Computed values

Task: estimate the HSE06 result for N on O's site in rhombohedral LaAlO3 (R-3c) (in its lowest form at each charge) (remark: rough, as the host's stress is far from linear; not checked against measurements).
Answer: min eig(Pij), elastic dipole tensor, q = -1, EF − E_VBM = 0 (positive for expansion) 1.3 eV, intermediate principal value of the elastic dipole tensor (positive = expansive) for charge state -1, Fermi level at the VBM 2.5 eV and most positive principal value of the elastic dipole tensor for charge state -1, Fermi level pinned at the VBM (positive for an expansive defect) 7.1 eV

Task: estimate the DD-r2SCAN result for Ti substituting for Hf in HfO2 (Pca21) (lowest formation energy configuration for each q) (remark: not checked against measurements).
Answer: algebraically smallest eigenvalue of Pij, the elastic dipole tensor, in the 0 charge state (positive if the crystal expands) -8.5 eV, P2 (q = 0), elastic dipole tensor eigenvalue with P1 ≤ P2 ≤ P3 (positive for expansion) -6.2 eV and elastic dipole tensor, max. principal value (q = 0, > 0 for expansion) -3.7 eV

Q: What does DD-r2SCAN give for Cl substituting for O paired with N substituting for O in monoclinic ZrO2 (P21/c) (lowest formation energy configuration for each q) (remark: the supercell may bias an open shell's anisotropy; unreliable, as a carrier is only weakly bound; not checked against measurements)?
A: The min eig(Pij), elastic dipole tensor, q = -1, EF − E_VBM = 0 (positive for expansion) is 2.0 eV, the intermediate principal value of the elastic dipole tensor (positive = expansive) for charge state -1, Fermi level at the VBM is 10.3 eV and the most positive principal value of the elastic dipole tensor for charge state -1, Fermi level pinned at the VBM (positive for an expansive defect) is 21.7 eV.

Q: What does r²SCAN give for Al substituting for Si in 3C-SiC (F-43m) (lowest formation energy configuration for each q) (remark: not checked against measurements)?
A: The algebraically smallest eigenvalue of Pij, the elastic dipole tensor, in the 0 charge state (positive if the crystal expands) is 0.1 eV, the P2 (q = 0), elastic dipole tensor eigenvalue with P1 ≤ P2 ≤ P3 (positive for expansion) is 7.6 eV and the elastic dipole tensor, max. principal value (q = 0, > 0 for expansion) is 7.6 eV.